DFT results

zinc-blende GaAs, Si–O defect pair (SiGa–OAs), charge -1, spin 1/2, about Cs symmetry, nucleus: As with 4 Ga at 2.43 to 2.53 Å, 2.53 Å from the atom with the most spin, mean of 2 alike by DD-PBE0 on HSE06 geometries (remark: this charge is never the stable one; the isotropic part lacks core polarization) → isotropic ⁷⁵As hyperfine coupling a 108 MHz, axial ⁷⁵As hyperfine coupling b (A∥ = a + 2b) 10.1 MHz